| compound | case | method | remark | electron affinity at the fixed neutral geometry [eV] |
|---|---|---|---|---|
| gaseous NbI5 | name: niobium pentaiodide | CCSD(T)//ωB97X-D3(BJ) | not checked against measurements; probably a little low, as the bonds to iodine come out too short | 3.15 |